First-principles data

- Ba5V5O14 (No. 8): r2SCAN+rVV10 net magnetic moment 0.0 μB per atom
- Zr2Ta3Ge4 (No. 14): r2SCAN+rVV10 net magnetic moment 0.0 μB per atom
- Bi7Ta3O18 (P1): HSE net magnetic moment 0.0 μB per atom
- Sr3(BO3)P (P63/mmc): r²SCAN net magnetic moment 0.0 μB per atom
- Bi16Sn15MoO56 (No. 2): r²SCAN (remark: the magnetic order is undecided) net magnetic moment 0.0 μB per atom
- Sr4Ti3O10 (I4/mmm): r2SCAN+rVV10 net magnetic moment 0.0 μB per atom
- Zn15RuO12S4 (No. 8): r²SCAN (remark: the magnetic order is undecided) net magnetic moment 0.1 μB per atom
- Sc4S (No. 166): r2SCAN+rVV10 net magnetic moment 0.0 μB per atom
- ordered Ba0.25Sr0.75TiO3 (No. 123): r2SCAN+U net magnetic moment 0.0 μB per atom
- CsPaO3 (No. 221): r2SCAN+rVV10 net magnetic moment 0.0 μB per atom
- ScAsS (No. 129): r2SCAN+rVV10 net magnetic moment 0.0 μB per atom
- Nd2RhSi3 (No. 191): r2SCAN+rVV10 (remark: 4f moments left out) net magnetic moment 0.0 μB per atom
- Ca2Pt3O8 (No. 12): r²SCAN net magnetic moment 0.0 μB per atom
- La2ZnSnO6 (No. 14): HSE net magnetic moment 0.0 μB per atom
- ordered Mg0.75Cd0.125Zn0.125O (No. 123): r²SCAN net magnetic moment 0.0 μB per atom
- Tm3RhGe2 (No. 62): r²SCAN (remark: 4f moments left out; the magnetic order is undecided) net magnetic moment 0.1 μB per atom
- Y3Cu7Si4 (C2/m): r²SCAN net magnetic moment 0.0 μB per atom
- Li5Cu2Ge2 (No. 164): r²SCAN net magnetic moment 0.0 μB per atom
- CdSiAsP (No. 24): r2SCAN+D4 net magnetic moment 0.0 μB per atom
- ScPt8 (No. 139): GGA-PBEsol net magnetic moment 0.0 μB per atom
- Ca2RhSi2 (No. 12): r²SCAN net magnetic moment 0.0 μB per atom
- HoGa (No. 63): r²SCAN (remark: 4f moments left out) net magnetic moment 0.1 μB per atom
- Pd3Te2 (No. 63): r2SCAN+rVV10 net magnetic moment 0.0 μB per atom
- NiRhTe4 (No. 12): r²SCAN net magnetic moment 0.0 μB per atom
- BaInF5 (No. 14): r²SCAN net magnetic moment 0.0 μB per atom
- Heusler MgNi2In (No. 225): GGA-PBEsol net magnetic moment 0.0 μB per atom
- CuInGeTe4 (I-4): r2SCAN+rVV10 net magnetic moment 0.0 μB per atom
- Nb2BS (P63/mmc): r2SCAN+D4 net magnetic moment 0.0 μB per atom
- Mg16Ti7GeO32 (No. 5): r2SCANh net magnetic moment 0.0 μB per atom
- LaMn6Sn2Ge4 (No. 191): r²SCAN (remark: the magnetic order is undecided) net magnetic moment 0.0 μB per atom
- TiV5C4 (No. 12): GGA-PBEsol net magnetic moment 0.0 μB per atom
- AcPdSi3 (No. 107): r²SCAN net magnetic moment 0.0 μB per atom